formula & space group & system & method & remark & result \\
\hline
ordered SnS$_{0.75}$Se$_{0.25}$ & Imm2 & -3% axial strain in the [100] direction & rev-vdW-DF2 & - & strain-induced change in total energy 4.799 meV/atom; σ (uniaxial, tension positive) -2.004 GPa \\
La$_3$YO$_6$ & Cm & biaxial ε$_∥$ = +1%, (001) plane & DFT-PBEsol & - & strain-induced change in total energy 2.076 meV/atom; average in-plane stress (σ$_{xx}$ + σ$_{yy}$)/2 (tensile > 0) 2.358 GPa \\
Mo$_4$FeCoB$_4$ & P4/m & biaxial ε$_∥$ = -1%, (110) plane & MACE-MPA-0 (machine-learned potential) & - & strain-induced change in total energy 3.809 meV/atom; average in-plane stress (σ$_{xx}$ + σ$_{yy}$)/2 (tensile > 0) -6.034 GPa \\
BaSrTi$_2$O$_6$ & Cm & biaxial ε$_∥$ = +0.8%, (010) plane & rigid-ion Morse (force field) & doubtful & strain-induced change in total energy 1.716 meV/atom; average in-plane stress (σ$_{xx}$ + σ$_{yy}$)/2 (tensile > 0) 2.717 GPa \\
RbYS$_2$ & R$\bar{3}$m & biaxial ε$_∥$ = -1%, (11$\bar{2}$0) plane & DFT-PBE & - & strain-induced change in total energy 1.708 meV/atom; average in-plane stress (σ$_{xx}$ + σ$_{yy}$)/2 (tensile > 0) -0.945 GPa \\
ordered In$_{0.5}$Ga$_{0.5}$Sb & P3m1 & biaxial ε$_∥$ = -2%, (0001) plane & rSCAN & - & strain-induced change in total energy 8.842 meV/atom; average in-plane stress (σ$_{xx}$ + σ$_{yy}$)/2 (tensile > 0) -2.299 GPa \\
YSiGeNbS$_8$ & I$\bar{4}$m2 & biaxial ε$_∥$ = -1%, (001) plane & MACE-MPA-0 (machine-learned potential) & - & strain-induced change in total energy 1.164 meV/atom; average in-plane stress (σ$_{xx}$ + σ$_{yy}$)/2 (tensile > 0) -0.856 GPa \\
TaCo$_3$ & R$\bar{3}$m & +4.5% axial strain in the [0001] direction & MACE-MPA-0 (machine-learned potential) & - & strain-induced change in total energy 22.45 meV/atom; σ (uniaxial, tension positive) 12.73 GPa \\
PbSi$_2$C$_3$ & Imm2 & +1.6% axial strain in the [010] direction & PET-MAD-S 1.6+D3(BJ) (machine-learned potential) & - & strain-induced change in total energy 3.366 meV/atom; σ (uniaxial, tension positive) 5.352 GPa \\
ordered Hf$_{0.5}$Zr$_{0.5}$O$_2$ & P$\bar{4}$m2 & +2% axial strain in the [110] direction & DFT-PBE & - & strain-induced change in total energy 5.548 meV/atom; σ (uniaxial, tension positive) 7.931 GPa \\
2H-WSe$_2$ & - & uniaxially strained by -4.5% along [0001], zero transverse strain & PBE+D3(BJ) & - & strain-induced change in total energy 11.66 meV/atom; σ (uniaxial, tension positive) -4.664 GPa \\
In$_7$PAs$_6$ & R3 & +3% biaxial strain in (11$\bar{2}$0), no Poisson relaxation & DFT-PBEsol & - & strain-induced change in total energy 19.46 meV/atom; average in-plane stress (σ$_{xx}$ + σ$_{yy}$)/2 (tensile > 0) 3.516 GPa \\
ordered W$_{0.5}$Mo$_{0.5}$Se$_2$ & P$\bar{6}$m2 & +2.25% biaxial strain in (0001), no Poisson relaxation & GFN1-xTB (tight binding) & - & strain-induced change in total energy 10.69 meV/atom; average in-plane stress (σ$_{xx}$ + σ$_{yy}$)/2 (tensile > 0) 3.753 GPa \\
NiAuSn$_8$ & C222 & uniaxially strained by +4.5% along [001], zero transverse strain & DFT-PBE & doubtful & strain-induced change in total energy 14.22 meV/atom \\
Cs$_2$Sn$_2$Br$_3$I$_3$ & Pmmm & biaxial ε$_∥$ = +1.5%, (001) plane & MACE-MPA-0+D3(BJ) (machine-learned potential) & - & strain-induced change in total energy 3.067 meV/atom; average in-plane stress (σ$_{xx}$ + σ$_{yy}$)/2 (tensile > 0) 0.729 GPa \\
Cu8O3S & P-42m & -2% uniaxial strain along [110] & MACE-MPA-0+D3(BJ) (machine-learned potential) & - & strain-induced change in total energy -0.370 meV/atom; σ (uniaxial, tension positive) 0.439 GPa \\
MnCuTe$_2$ & P$\bar{3}$m1 & applied [11$\bar{2}$0]–[0001] shear of +3% & PET-OMat-S (machine-learned potential) & - & strain-induced change in total energy 0.741 meV/atom; τ$_{shear}$ 0.363 GPa \\
GeSi$_2$ & C2/c & biaxial ε$_∥$ = -3.6%, (001) plane & GFN1-xTB (tight binding) & - & strain-induced change in total energy 33.91 meV/atom; average in-plane stress (σ$_{xx}$ + σ$_{yy}$)/2 (tensile > 0) -6.890 GPa \\
ordered In$_{0.25}$Ga$_{0.75}$P & R3m & +3% biaxial strain in (0001), no Poisson relaxation & PET-OMAD-S (machine-learned potential) & - & strain-induced change in total energy 20.00 meV/atom; average in-plane stress (σ$_{xx}$ + σ$_{yy}$)/2 (tensile > 0) 4.705 GPa \\
ReO3-type AlF$_3$ & - & biaxial ε$_∥$ = -1%, (001) plane & PET-MAD-S 1.6 (machine-learned potential) & - & strain-induced change in total energy 2.547 meV/atom; average in-plane stress (σ$_{xx}$ + σ$_{yy}$)/2 (tensile > 0) -3.596 GPa \\
ordered WSe$_{1.5}$S$_{0.5}$ & - & sheet, +1.2% in-plane biaxial strain & DFT (r2SCAN) & - & strain-induced change in total energy 4.295 meV/atom; mean in-plane 2D stress (positive = tensile) 1.878 N/m \\
Ba$_2$ZrNbO$_6$ & P4/mmm & biaxial ε$_∥$ = -0.8%, (100) plane & PET-OMAD-S (machine-learned potential) & - & strain-induced change in total energy 2.135 meV/atom; average in-plane stress (σ$_{xx}$ + σ$_{yy}$)/2 (tensile > 0) -3.056 GPa \\
Cd$_3$SeTe$_2$ & P3m1 & -2.4% axial strain in the [0001] direction & DFT (LDA) & - & strain-induced change in total energy 3.247 meV/atom; σ (uniaxial, tension positive) -1.301 GPa \\
Hf$_2$SnSiO$_8$ & I$\bar{4}$m2 & biaxial ε$_∥$ = -1.5%, (001) plane & LAK & - & strain-induced change in total energy 7.202 meV/atom; average in-plane stress (σ$_{xx}$ + σ$_{yy}$)/2 (tensile > 0) -5.905 GPa \\